[scalar-relativistic CCSD(T)] pair of neutral Li and Ba atoms in vacuum, lowest-energy electronic solution found, vs. two non-interacting atoms (remark: not checked against measurements): pair interaction energy at an interatomic distance of 1.5 Å = 9.417 eV, pair interaction energy at an interatomic distance of 1.6 Å = 6.957 eV, pair interaction energy at an interatomic distance of 1.8 Å = 4.071 eV, pair interaction energy at an interatomic distance of 2 Å = 2.681 eV, pair interaction energy at an interatomic distance of 2.2 Å = 1.735 eV, pair interaction energy at an interatomic distance of 2.4 Å = 1.138 eV
[scalar-relativistic MP2] pair of neutral Br and Sb atoms in vacuum, lowest-energy electronic solution found, vs. two non-interacting atoms (remark: not checked against measurements): pair interaction energy at an interatomic distance of 1.6 Å = 17.28 eV, pair interaction energy at an interatomic distance of 1.8 Å = 5.674 eV, pair interaction energy at an interatomic distance of 2 Å = 0.396 eV, pair interaction energy at an interatomic distance of 2.2 Å = -1.782 eV, pair interaction energy at an interatomic distance of 2.4 Å = -2.467 eV
[scalar-relativistic MP2] pair of neutral Sc and Fe atoms in vacuum, lowest-energy electronic solution found, vs. two non-interacting atoms (remark: not checked against measurements; far from CCSD(T), as second order isn't enough): pair interaction energy at an interatomic distance of 1.1 Å = 24.70 eV, pair interaction energy at an interatomic distance of 1.2 Å = 9.723 eV, pair interaction energy at an interatomic distance of 1.3 Å = 0.829 eV
[scalar-relativistic PBE0] pair of neutral Tc and Cs atoms in vacuum, lowest-energy electronic solution found, vs. two non-interacting atoms (remark: not checked against measurements): pair interaction energy at an interatomic distance of 0.8 Å = 657.7 eV, pair interaction energy at an interatomic distance of 0.9 Å = 418.7 eV, pair interaction energy at an interatomic distance of 1 Å = 273.1 eV, pair interaction energy at an interatomic distance of 1.1 Å = 178.3 eV, pair interaction energy at an interatomic distance of 1.2 Å = 118.0 eV, pair interaction energy at an interatomic distance of 1.3 Å = 77.77 eV
[scalar-relativistic LDA] pair of neutral C and Ne atoms in vacuum, lowest-energy electronic solution found, vs. two non-interacting atoms (remark: not checked against measurements): pair interaction energy at an interatomic distance of 0.7 Å = 51.97 eV, pair interaction energy at an interatomic distance of 0.8 Å = 29.34 eV, pair interaction energy at an interatomic distance of 0.9 Å = 17.04 eV, pair interaction energy at an interatomic distance of 1 Å = 10.23 eV, pair interaction energy at an interatomic distance of 1.1 Å = 6.354 eV, pair interaction energy at an interatomic distance of 1.2 Å = 4.053 eV
[scalar-relativistic LDA] pair of neutral Ar and Y atoms in vacuum, lowest-energy electronic solution found, vs. two non-interacting atoms (remark: not checked against measurements): pair interaction energy at an interatomic distance of 3.25 Å = -0.043 eV, pair interaction energy at an interatomic distance of 3.5 Å = -0.055 eV
[scalar-relativistic MP2] pair of neutral B and Mo atoms in vacuum, lowest-energy electronic solution found, vs. two non-interacting atoms (remark: not checked against measurements): pair interaction energy at an interatomic distance of 0.4 Å = 864.3 eV, pair interaction energy at an interatomic distance of 0.45 Å = 623.9 eV, pair interaction energy at an interatomic distance of 0.5 Å = 461.8 eV, pair interaction energy at an interatomic distance of 0.6 Å = 267.6 eV, pair interaction energy at an interatomic distance of 0.7 Å = 159.8 eV, pair interaction energy at an interatomic distance of 0.8 Å = 95.12 eV
[scalar-relativistic MP2] pair of neutral C and Ir atoms in vacuum, lowest-energy electronic solution found, vs. two non-interacting atoms (remark: not checked against measurements; lacks spin-orbit coupling, which matters here): pair interaction energy at an interatomic distance of 0.8 Å = 121.7 eV, pair interaction energy at an interatomic distance of 0.9 Å = 66.16 eV, pair interaction energy at an interatomic distance of 1 Å = 34.26 eV, pair interaction energy at an interatomic distance of 1.1 Å = 15.57 eV, pair interaction energy at an interatomic distance of 1.2 Å = 4.445 eV, pair interaction energy at an interatomic distance of 1.3 Å = -2.159 eV